Relaxed structures from a DFT study of interstitial B at the Frank partial of vacancy type in Si (Fd-3m)

They can include metastable forms and reference structures, such as a clean host or a free molecule. Learned potentials proposed many of the starting structures, and made any amorphous part.

The defect in the dipole's cell (BSi616, charge +1), relaxed in r2SCAN:
617
Lattice="21.269 -20.057 -2.2998 19.0102 20.057 1.6686 0 0 15.3992" pbc="T T T"
Si 29.525 -3.304 -0.662
Si 34.022 -6.037 -0.564
Si 34.017 -3.631 -0.572
Si 36.261 -2.782 -0.595
Si 31.857 -7.067 -0.55
Si 22.999 -13.392 -0.355
Si 23.022 -11.043 -0.363
Si 29.714 -10.609 -0.448
Si 25.249 -10.184 -0.396
Si 25.268 -7.833 -0.401
Si 20.74 -7.293 -0.36
Si 27.455 -6.858 -0.447
Si 20.721 -4.99 -0.359
Si 27.458 -4.505 -0.446
Si 22.92 -4.222 -0.374
Si 18.594 -1.135 -0.377
Si 18.448 -17.27 -0.316
Si 20.72 -16.523 -0.332
Si 20.744 -14.174 -0.33
Si 16.237 -13.26 -0.284
Si 16.225 -10.912 -0.282
Si 18.502 -10.317 -0.323
Si 18.503 -8.005 -0.335
Si 14.018 -6.873 -0.287
Si 14.032 -4.54 -0.327
Si 16.339 -4.168 -0.346
Si 22.728 -1.946 -0.319
Si 24.83 -1.116 -0.258
Si 11.761 -9.701 -0.181
Si 11.728 -7.315 -0.154
Si 24.731 1.153 -0.207
Si 7.355 -6.05 -0.074
Si 26.975 1.462 -0.131
Si 7.388 -3.634 -0.035
Si 9.658 -2.885 -0.041
Si 0.573 0.392 0.033
Si 2.82 -0.385 0.052
Si 7.31 0.436 0.136
Si 9.546 -0.35 0.245
B 29.538 -0.293 1.072
Si 30.688 -3.914 1.314
Si 32.851 -2.822 1.346
Si 13.176 -1.365 1.275
Si 33.006 -0.352 1.335
Si 39.708 -0.38 1.318
Si 37.466 0.403 1.305
Si 30.713 -6.345 1.38
Si 15.454 -1.138 1.428
Si 33.002 3.801 1.409
Si 32.984 6.181 1.432
Si 26.372 -13.267 1.541
Si 26.394 -10.894 1.526
Si 28.577 -9.9 1.484
Si 28.605 -7.515 1.474
Si 24.12 -7.147 1.532
Si 24.116 -4.818 1.541
Si 26.308 -3.877 1.503
Si 30.998 0.879 1.461
Si 15.432 1.128 1.526
Si 30.727 3.237 1.506
Si 28.553 7.382 1.511
Si 28.521 9.763 1.533
Si 21.866 -17.289 1.591
Si 24.124 -16.494 1.578
Si 17.338 -14.102 1.634
Si 24.143 -14.132 1.568
Si 19.612 -13.413 1.603
Si 19.63 -11.075 1.599
Si 21.882 -10.316 1.568
Si 21.894 -7.984 1.562
Si 15.111 -7.732 1.634
Si 17.401 -7.233 1.595
Si 17.417 -4.937 1.581
Si 19.635 -4.223 1.571
Si 12.962 -3.651 1.597
Si 19.607 -1.919 1.557
Si 26.093 -1.578 1.635
Si 21.752 -1.15 1.612
Si 17.539 1.95 1.598
Si 26.269 6.913 1.622
Si 24.081 10.979 1.623
Si 24.092 13.341 1.633
Si 12.847 -10.611 1.731
Si 15.122 -10.072 1.652
Si 27.703 0.179 1.744
Si 21.71 1.151 1.671
Si 17.36 4.229 1.676
Si 23.951 4.189 1.652
Si 12.775 4.417 1.739
Si 26.253 4.578 1.651
Si 19.561 5.005 1.664
Si 19.549 7.312 1.675
Si 14.992 7.806 1.715
Si 21.788 8.038 1.655
Si 15.022 10.167 1.72
Si 21.8 10.357 1.654
Si 17.249 11.042 1.691
Si 17.276 13.395 1.693
Si 19.532 14.185 1.671
Si 19.559 16.535 1.681
Si 21.833 17.289 1.671
Si 8.41 -6.989 1.836
Si 10.655 -6.363 1.797
Si 10.658 -3.946 1.842
Si 23.855 1.918 1.756
Si 12.804 6.794 1.755
Si 10.564 10.585 1.772
Si 3.973 -3.554 1.92
Si 6.243 -2.803 1.907
Si 10.693 3.142 1.934
Si 6.232 3.654 1.939
Si 6.242 6.047 1.912
Si 8.42 7.045 1.878
Si 6.194 -0.391 2.036
Si 3.957 0.404 1.989
Si 3.996 2.796 1.952
Si 10.562 0.678 2.226
Si 29.712 -0.929 2.939
Si 12.603 -0.117 3.142
Si 34.032 -3.641 3.242
Si 36.276 -2.785 3.244
Si 36.382 -0.391 3.243
Si 34.183 0.439 3.23
Si 31.862 -7.068 3.3
Si 34.031 -6.044 3.268
Si 29.533 -3.332 3.296
Si 34.072 2.86 3.314
Si 36.335 3.59 3.292
Si 29.715 -10.608 3.405
Si 27.453 -6.858 3.413
Si 27.442 -4.499 3.429
Si 16.451 -1.899 3.372
Si 14.222 1.583 3.446
Si 29.631 4.119 3.437
Si 29.629 6.497 3.442
Si 31.889 7.067 3.377
Si 18.457 -17.271 3.542
Si 20.725 -16.522 3.523
Si 20.748 -14.173 3.524
Si 23.001 -13.391 3.498
Si 23.023 -11.042 3.489
Si 18.486 -10.336 3.529
Si 25.249 -10.183 3.457
Si 18.498 -8.017 3.517
Si 25.267 -7.832 3.454
Si 20.738 -7.296 3.492
Si 20.729 -4.988 3.491
Si 14.032 -4.54 3.524
Si 16.338 -4.167 3.505
Si 22.932 -4.215 3.476
Si 22.783 -1.931 3.528
Si 18.593 -1.135 3.471
Si 18.548 1.165 3.525
Si 25.178 7.775 3.55
Si 25.173 10.12 3.541
Si 27.443 10.683 3.478
Si 16.195 -13.31 3.566
Si 16.203 -10.948 3.568
Si 14.018 -6.872 3.564
Si 24.904 -1.122 3.57
Si 20.692 1.935 3.582
Si 27.349 3.667 3.555
Si 13.976 3.868 3.639
Si 20.657 4.241 3.584
Si 16.164 4.822 3.611
Si 22.875 4.96 3.578
Si 16.16 7.148 3.631
Si 22.891 7.259 3.576
Si 18.386 7.995 3.605
Si 18.402 10.328 3.61
Si 20.656 11.098 3.584
Si 13.904 13.263 3.645
Si 20.68 13.436 3.591
Si 16.13 14.138 3.621
Si 22.956 14.14 3.567
Si 16.15 16.503 3.619
Si 18.41 17.3 3.609
Si 11.761 -9.698 3.673
Si 11.728 -7.313 3.698
Si 24.949 1.144 3.653
Si 11.667 7.486 3.692
Si 11.704 9.874 3.69
Si 13.88 10.885 3.651
Si 7.355 -6.05 3.777
Si 7.387 -3.634 3.816
Si 9.656 -2.884 3.809
Si 27.262 1.339 3.773
Si 9.561 6.317 3.803
Si 2.819 -0.383 3.904
Si 0.573 0.392 3.887
Si 7.366 2.871 3.868
Si 9.548 3.887 3.853
Si 7.308 0.437 3.987
Si 9.544 -0.35 4.095
Si 30.771 0.361 4.851
Si 13.173 -1.365 5.122
Si 32.998 -0.433 5.07
Si 30.726 -6.363 5.237
Si 30.746 -3.942 5.211
Si 32.913 -2.876 5.175
Si 39.724 -0.381 5.185
Si 37.49 0.401 5.179
Si 30.638 2.934 5.238
Si 32.906 3.675 5.245
Si 28.578 -9.897 5.337
Si 28.609 -7.511 5.331
Si 15.451 -1.138 5.275
Si 32.929 6.096 5.281
Si 21.867 -17.289 5.446
Si 24.124 -16.493 5.431
Si 24.144 -14.131 5.42
Si 26.372 -13.265 5.392
Si 19.622 -11.085 5.449
Si 26.396 -10.891 5.378
Si 21.876 -10.321 5.418
Si 21.89 -7.989 5.414
Si 17.395 -7.24 5.444
Si 24.117 -7.15 5.387
Si 17.415 -4.943 5.428
Si 24.108 -4.823 5.398
Si 19.634 -4.226 5.418
Si 26.294 -3.88 5.382
Si 12.96 -3.651 5.446
Si 19.617 -1.921 5.397
Si 21.764 -1.153 5.447
Si 15.431 1.127 5.374
Si 17.539 1.951 5.442
Si 28.551 7.398 5.382
Si 28.518 9.774 5.396
Si 17.322 -14.121 5.483
Si 19.599 -13.423 5.452
Si 15.109 -10.09 5.501
Si 15.104 -7.745 5.482
Si 26.085 -1.585 5.515
Si 21.748 1.149 5.491
Si 17.36 4.229 5.524
Si 23.962 4.178 5.494
Si 26.267 4.555 5.484
Si 19.561 5.006 5.512
Si 26.274 6.897 5.462
Si 19.549 7.312 5.524
Si 21.788 8.038 5.503
Si 21.8 10.357 5.503
Si 17.249 11.043 5.54
Si 24.08 10.98 5.473
Si 24.092 13.342 5.484
Si 17.277 13.396 5.541
Si 19.532 14.186 5.52
Si 19.56 16.536 5.531
Si 21.833 17.29 5.521
Si 12.835 -10.638 5.577
Si 10.653 -6.363 5.648
Si 23.908 1.901 5.56
Si 12.774 4.418 5.588
Si 12.803 6.795 5.604
Si 14.991 7.808 5.564
Si 15.022 10.167 5.569
Si 10.567 10.585 5.622
Si 8.408 -6.988 5.69
Si 10.656 -3.945 5.692
Si 8.421 7.046 5.73
Si 3.972 -3.552 5.771
Si 6.243 -2.802 5.758
Si 27.714 0.113 5.817
Si 3.954 0.404 5.843
Si 3.996 2.796 5.804
Si 10.693 3.142 5.783
Si 6.231 3.655 5.791
Si 6.242 6.047 5.764
Si 6.193 -0.39 5.888
Si 10.56 0.678 6.075
Si 29.735 -0.684 6.765
Si 12.601 -0.118 6.99
Si 34.077 0.407 7.039
Si 34.034 -6.053 7.124
Si 34.044 -3.656 7.108
Si 29.585 -3.154 7.098
Si 36.277 -2.789 7.096
Si 36.316 -0.394 7.071
Si 36.306 3.572 7.136
Si 31.866 -7.076 7.161
Si 16.451 -1.901 7.215
Si 34.035 2.824 7.154
Si 29.629 3.973 7.217
Si 31.87 7.029 7.222
Si 22.998 -13.389 7.346
Si 23.026 -11.037 7.338
Si 29.716 -10.609 7.257
Si 25.255 -10.169 7.307
Si 25.284 -7.81 7.304
Si 20.729 -7.303 7.342
Si 27.475 -6.809 7.265
Si 20.718 -4.997 7.342
Si 27.503 -4.432 7.276
Si 22.917 -4.224 7.33
Si 18.594 -1.137 7.309
Si 14.218 1.583 7.29
Si 29.627 6.4 7.261
Si 27.441 10.684 7.335
Si 18.435 -17.277 7.388
Si 20.711 -16.526 7.371
Si 20.741 -14.176 7.372
Si 16.184 -13.322 7.414
Si 16.196 -10.959 7.417
Si 18.478 -10.343 7.378
Si 18.49 -8.025 7.366
Si 14.014 -6.879 7.412
Si 14.03 -4.545 7.371
Si 16.335 -4.17 7.351
Si 22.755 -1.943 7.38
Si 24.866 -1.125 7.434
Si 18.562 1.164 7.358
Si 20.711 1.933 7.405
Si 27.326 3.664 7.418
Si 20.659 4.239 7.428
Si 22.877 4.954 7.42
Si 22.892 7.254 7.42
Si 25.18 7.766 7.392
Si 25.173 10.113 7.388
Si 20.655 11.099 7.433
Si 20.679 13.438 7.44
Si 22.955 14.142 7.416
Si 11.757 -9.712 7.518
Si 11.724 -7.323 7.545
Si 24.853 1.142 7.534
Si 13.976 3.868 7.486
Si 16.164 4.822 7.459
Si 16.16 7.149 7.479
Si 11.669 7.485 7.543
Si 18.385 7.997 7.453
Si 11.705 9.874 7.541
Si 18.402 10.329 7.459
Si 13.88 10.887 7.499
Si 13.904 13.267 7.492
Si 16.132 14.136 7.471
Si 16.15 16.499 7.468
Si 18.41 17.299 7.46
Si 7.353 -6.048 7.628
Si 7.386 -3.632 7.667
Si 9.656 -2.884 7.659
Si 27.132 1.367 7.697
Si 7.367 2.871 7.719
Si 9.55 3.886 7.703
Si 9.562 6.316 7.653
Si 2.822 -0.385 7.763
Si 0.577 0.391 7.75
Si 7.309 0.437 7.838
Si 9.546 -0.349 7.946
Si 30.732 0.356 8.8
Si 32.96 -0.432 8.937
Si 30.728 -3.898 9.03
Si 32.905 -2.869 9.03
Si 13.177 -1.366 8.97
Si 39.687 -0.381 9.029
Si 37.433 0.395 9.019
Si 30.718 -6.334 9.077
Si 15.456 -1.138 9.12
Si 30.621 2.899 9.104
Si 32.886 3.655 9.094
Si 32.92 6.076 9.129
Si 26.372 -13.264 9.24
Si 26.397 -10.888 9.225
Si 28.577 -9.891 9.185
Si 28.612 -7.503 9.177
Si 24.116 -7.149 9.234
Si 24.111 -4.823 9.243
Si 26.301 -3.877 9.22
Si 19.593 -1.926 9.244
Si 15.432 1.127 9.212
Si 28.555 7.347 9.211
Si 28.521 9.74 9.235
Si 21.862 -17.29 9.29
Si 24.121 -16.493 9.278
Si 17.315 -14.125 9.331
Si 24.143 -14.131 9.267
Si 19.594 -13.426 9.3
Si 19.619 -11.087 9.297
Si 21.874 -10.322 9.267
Si 15.104 -10.096 9.349
Si 21.889 -7.99 9.261
Si 15.099 -7.751 9.331
Si 17.388 -7.245 9.292
Si 17.406 -4.948 9.277
Si 19.622 -4.231 9.266
Si 12.961 -3.652 9.294
Si 21.733 -1.155 9.292
Si 21.693 1.146 9.349
Si 17.54 1.951 9.274
Si 23.948 4.182 9.348
Si 26.253 4.56 9.34
Si 26.266 6.897 9.313
Si 21.787 8.038 9.348
Si 24.079 10.98 9.318
Si 24.091 13.342 9.331
Si 12.83 -10.645 9.425
Si 26.057 -1.589 9.371
Si 23.836 1.91 9.431
Si 17.361 4.229 9.371
Si 12.777 4.414 9.437
Si 19.561 5.006 9.357
Si 19.548 7.313 9.371
Si 14.993 7.807 9.414
Si 15.023 10.168 9.418
Si 21.799 10.357 9.351
Si 17.25 11.042 9.39
Si 17.277 13.395 9.393
Si 19.533 14.185 9.372
Si 19.558 16.535 9.382
Si 21.832 17.289 9.372
Si 8.41 -6.993 9.533
Si 10.654 -6.365 9.494
Si 10.658 -3.947 9.54
Si 12.807 6.79 9.453
Si 10.569 10.58 9.475
Si 3.971 -3.555 9.621
Si 6.242 -2.803 9.609
Si 10.695 3.14 9.633
Si 6.233 3.654 9.641
Si 6.243 6.047 9.614
Si 8.422 7.045 9.58
Si 6.195 -0.392 9.741
Si 27.683 0.102 9.689
Si 3.958 0.404 9.697
Si 3.998 2.796 9.655
Si 10.568 0.677 9.926
Si 29.702 -0.685 10.686
Si 12.612 -0.117 10.841
Si 29.579 -3.161 10.947
Si 36.27 -2.789 10.948
Si 36.282 -0.394 10.937
Si 34.033 0.404 10.913
Si 31.868 -7.084 10.987
Si 34.032 -6.051 10.973
Si 34.037 -3.654 10.96
Si 34.019 2.82 11.008
Si 36.293 3.568 10.987
Si 29.717 -10.614 11.099
Si 25.283 -7.811 11.15
Si 27.473 -6.81 11.111
Si 27.497 -4.433 11.122
Si 16.446 -1.901 11.067
Si 14.234 1.582 11.141
Si 29.621 3.952 11.083
Si 29.623 6.383 11.114
Si 31.863 7.022 11.067
Si 18.44 -17.273 11.232
Si 20.715 -16.524 11.217
Si 20.744 -14.174 11.218
Si 23 -13.388 11.194
Si 23.027 -11.037 11.186
Si 18.476 -10.345 11.226
Si 25.256 -10.169 11.154
Si 18.487 -8.027 11.214
Si 20.726 -7.307 11.189
Si 20.71 -5.002 11.187
Si 14.029 -4.543 11.221
Si 16.334 -4.17 11.202
Si 22.908 -4.23 11.171
Si 22.713 -1.953 11.223
Si 18.587 -1.136 11.163
Si 18.524 1.163 11.208
Si 25.175 7.778 11.238
Si 25.171 10.121 11.234
Si 27.443 10.676 11.172
Si 16.182 -13.321 11.264
Si 16.194 -10.959 11.266
Si 14.014 -6.876 11.26
Si 24.814 -1.132 11.268
Si 20.66 1.938 11.254
Si 27.314 3.663 11.271
Si 13.979 3.866 11.337
Si 20.651 4.243 11.279
Si 16.166 4.82 11.309
Si 22.869 4.964 11.271
Si 16.161 7.148 11.331
Si 22.887 7.262 11.27
Si 18.387 7.994 11.304
Si 18.401 10.327 11.31
Si 20.655 11.096 11.283
Si 13.907 13.261 11.346
Si 20.678 13.435 11.291
Si 16.132 14.137 11.322
Si 22.955 14.139 11.267
Si 16.149 16.501 11.322
Si 18.407 17.299 11.311
Si 11.758 -9.705 11.365
Si 11.725 -7.319 11.394
Si 24.805 1.134 11.379
Si 11.672 7.478 11.39
Si 11.711 9.863 11.388
Si 13.882 10.883 11.351
Si 7.355 -6.051 11.474
Si 7.388 -3.635 11.514
Si 9.658 -2.885 11.508
Si 27.077 1.368 11.543
Si 9.564 6.312 11.502
Si 2.81 -0.385 11.607
Si 0.559 0.39 11.591
Si 7.369 2.869 11.568
Si 9.551 3.884 11.552
Si 7.314 0.436 11.687
Si 9.55 -0.351 11.795
Si 30.74 -3.958 12.849
Si 13.179 -1.364 12.824
Si 32.903 -0.434 12.827
Si 30.632 0.311 12.785
Si 30.728 -6.369 12.908
Si 32.894 -2.877 12.886
Si 39.685 -0.381 12.879
Si 37.431 0.399 12.866
Si 32.872 3.659 12.947
Si 28.578 -9.902 13.028
Si 28.611 -7.518 13.018
Si 15.457 -1.138 12.976
Si 30.602 2.888 12.994
Si 32.914 6.08 12.977
Si 21.864 -17.289 13.138
Si 24.122 -16.493 13.126
Si 24.143 -14.132 13.116
Si 19.604 -13.419 13.148
Si 26.371 -13.266 13.088
Si 19.625 -11.081 13.145
Si 26.396 -10.893 13.073
Si 21.877 -10.321 13.114
Si 21.888 -7.99 13.108
Si 17.394 -7.239 13.142
Si 24.113 -7.154 13.08
Si 17.41 -4.943 13.127
Si 24.096 -4.829 13.086
Si 19.628 -4.228 13.117
Si 26.279 -3.888 13.06
Si 12.962 -3.651 13.145
Si 19.592 -1.923 13.1
Si 15.436 1.127 13.076
Si 17.544 1.949 13.144
Si 28.553 7.365 13.053
Si 28.52 9.751 13.08
Si 17.328 -14.109 13.179
Si 15.113 -10.083 13.198
Si 15.104 -7.741 13.18
Si 25.986 -1.606 13.2
Si 21.732 -1.151 13.151
Si 21.647 1.149 13.189
Si 17.36 4.227 13.224
Si 23.944 4.193 13.197
Si 26.248 4.589 13.178
Si 19.56 5.005 13.212
Si 26.262 6.919 13.157
Si 19.549 7.311 13.224
Si 21.788 8.038 13.202
Si 21.8 10.357 13.203
Si 17.249 11.043 13.242
Si 24.08 10.978 13.171
Si 24.092 13.34 13.182
Si 17.274 13.396 13.245
Si 19.53 14.185 13.222
Si 19.555 16.536 13.234
Si 21.83 17.288 13.223
Si 12.837 -10.626 13.273
Si 10.655 -6.364 13.345
Si 23.774 1.925 13.252
Si 12.778 4.415 13.288
Si 12.806 6.792 13.305
Si 14.992 7.808 13.266
Si 15.021 10.169 13.273
Si 10.57 10.574 13.314
Si 8.411 -6.991 13.383
Si 10.658 -3.946 13.391
Si 8.422 7.042 13.426
Si 3.973 -3.555 13.47
Si 6.244 -2.804 13.457
Si 27.601 0.073 13.498
Si 3.957 0.404 13.538
Si 3.996 2.796 13.501
Si 10.696 3.14 13.484
Si 6.232 3.654 13.489
Si 6.242 6.046 13.461
Si 6.195 -0.392 13.585
Si 10.566 0.677 13.776
Si 29.484 -0.914 14.57
Si 12.606 -0.118 14.693
Si 36.29 -0.387 14.788
Si 34.046 0.44 14.756
Si 36.313 3.583 14.833
Si 16.451 -1.899 14.923
Si 34.038 2.861 14.853
Si 29.627 4.016 14.933
Si 31.875 7.046 14.916
Si 14.226 1.582 14.995
Si 29.626 6.429 14.962
Si 27.444 10.68 15.022
Si 18.547 1.165 15.078
Si 20.69 1.935 15.135
Si 27.314 3.729 15.111
Si 20.653 4.241 15.133
Si 22.87 4.962 15.127
Si 22.89 7.26 15.125
Si 25.178 7.774 15.097
Si 25.172 10.119 15.089
Si 20.656 11.097 15.134
Si 20.679 13.436 15.14
Si 22.956 14.139 15.116
Si 13.977 3.867 15.189
Si 16.165 4.82 15.161
Si 16.161 7.147 15.181
Si 11.668 7.485 15.242
Si 18.387 7.995 15.155
Si 11.704 9.875 15.24
Si 18.402 10.328 15.16
Si 13.877 10.891 15.205
Si 13.898 13.272 15.203
Si 16.127 14.139 15.175
Si 16.14 16.503 15.175
Si 18.402 17.299 15.163
Si 7.367 2.87 15.417
Si 9.55 3.886 15.402
Si 9.562 6.316 15.352
